We ran r2SCAN meta-GGA on MnNb2V3 (P63/mmc) and found that its V–Mn nearest-neighbor distance is 2.46 Å and its Nb–V nearest-neighbor distance is 2.85 Å.
When Ga3InPd4Y2 (P-4m2) is calculated with r2SCAN meta-GGA, the Pd–Ga nearest-neighbor distance is 2.45 Å, the Pd–In nearest-neighbor distance is 2.69 Å and the Y–Pd nearest-neighbor distance is 3.10 Å.
When ErH2I4Tm (P-6m2) is calculated with r2SCAN+rVV10, the Er–H nearest-neighbor distance is 2.27 Å, the Tm–H nearest-neighbor distance is 2.27 Å, the Tm–I nearest-neighbor distance is 3.08 Å and the Er–I nearest-neighbor distance is 3.09 Å.
When HfNiZnAl (F-43m) is calculated with r2SCAN meta-GGA, the Hf–Ni nearest-neighbor distance is 2.67 Å, the Ni–Al nearest-neighbor distance is 2.67 Å and the Zn–Al nearest-neighbor distance is 2.67 Å.
When CeO4Ti (P2/c) is calculated with r2SCAN meta-GGA, the Ti–O nearest-neighbor distance is 1.86 Å and the Ce–O nearest-neighbor distance is 2.25 Å.
When Ga3NiTi2 (Pmm2) is calculated with r2SCAN meta-GGA, the Ni–Ga nearest-neighbor distance is 2.33 Å, the shortest Ga–Ga distance is 2.46 Å, the Ti–Ga nearest-neighbor distance is 2.72 Å and the Ti–Ni nearest-neighbor distance is 2.76 Å.
We ran r2SCAN meta-GGA on barium pyroborate (P21/c) and found that its B–O nearest-neighbor distance is 1.35 Å and its Ba–O nearest-neighbor distance is 2.62 Å.
We ran r2SCAN meta-GGA on AsCu5 (P-62m) and found that its shortest Cu–Cu distance is 2.56 Å and its Cu–As nearest-neighbor distance is 2.57 Å.
When PbInNpBr6 (P-31c) is calculated with r2SCAN+rVV10, the Np–Br nearest-neighbor distance is 2.90 Å, the Pb–Br nearest-neighbor distance is 3.02 Å and the In–Br nearest-neighbor distance is 3.25 Å.
We ran r2SCAN+rVV10 on Ga2MgTe4 (R-3m) and found that its Ga–Te nearest-neighbor distance is 2.53 Å and its Mg–Te nearest-neighbor distance is 2.87 Å.
When Ba3O9ScZr2 (P-3m1) is calculated with r2SCAN meta-GGA, the Zr–O nearest-neighbor distance is 2.08 Å, the Sc–O nearest-neighbor distance is 2.11 Å and the Ba–O nearest-neighbor distance is 2.95 Å.
We ran r2SCAN meta-GGA on Ag3O8P2 (P1) and found that its P–O nearest-neighbor distance is 1.49 Å and its Ag–O nearest-neighbor distance is 2.10 Å.